Computed values

According to HSE, vanadium substituting for silicon in 4H-silicon carbide (space group P6_3mc) (4H polytype, charge -1, spin 1, on the quasi-cubic site of Si, about C3v symmetry, nucleus: Si with 4 C at 1.85 to 1.91 Å, 3.14 Å from the atom with the most spin, mean of 3 alike) (remark: the isotropic part lacks core polarization) has an isotropic ²⁹Si hyperfine coupling a of -14.1 MHz and an axial ²⁹Si hyperfine coupling b (A∥ = a + 2b) of -0.85 MHz.